Simulation summary

| compound | space group | theory | DOS(EF) [per eV per atom] |
|---|---|---|---|
| Fe₃Si | Fm3̄m | r2SCAN | 0.689 |
| Mn₇Cu₂Bi₈ | P3̄m1 | r²SCAN+rVV10 | 0.30 |